Calculated properties

Within DD-PBE0 on HSE06 geometries, a Tc-for-Ga substitution in monoclinic gallium oxide (charge +2, spin 1, on the Ga site with 6 O at a mean 2.00 Å, about C1 symmetry, nucleus: Ga with 4 O at 1.81 to 1.91 Å, 3.41 Å from the atom with the most spin) (remark: the isotropic part lacks core polarization) is found to have a ⁶⁹Ga isotropic hyperfine coupling of 12.2 MHz and an anisotropic part (A∥ − a_iso)/2 of the ⁶⁹Ga hyperfine interaction of 1.67 MHz. Within PBEsol on HSE06 geometries, Si_As-Si_As in gallium arsenide GaAs (charge -1, spin 1/2, about C2v symmetry, nucleus: Ga with 1 Si at 2.41 Å and 3 As at 2.46 to 2.49 Å, 2.41 Å from the atom with the most spin, mean of 2 alike) (remark: probably depends on the cell's size; the isotropic part lacks core polarization) is found to have a ⁶⁹Ga isotropic hyperfine coupling of 50.5 MHz and an anisotropic part (A∥ − a_iso)/2 of the ⁶⁹Ga hyperfine interaction of 10.2 MHz.